Computed values

| formula | system | theory | remark | 1 − p, with p the Fuchs specularity parameter (0 for specular reflection) | slope of film resistivity versus inverse thickness per surface, thick-film limit [μΩ cm nm] | diffuse scattering fraction 1 - p before relaxation (0 for specular scattering) | resistivity size-effect coefficient per surface, Δρ × t, thick-film limit, diffuse limit (p = 0) [μΩ cm nm] |
|---|---|---|---|---|---|---|---|
| Al-terminated P63/mmc Al3Ir(0001) with a flat, clean surface | cut with its top layer 1.32 Å above the next (Al/Ir) layer, primitive surface cell | LAK + Boltzmann transport | the same calculation in r2SCAN missed its lab check on pure metals | 0.003 | 0.20 | 0.003 | 79.06 |
| ruthenium-terminated CsCl-type RuAl(100) with an atomically flat, uncontaminated surface | p(1×1) cell | PBEsol + Boltzmann transport | the same calculation in r2SCAN missed its lab check on pure metals | 0.040 | 0.34 | 0.022 | 8.45 |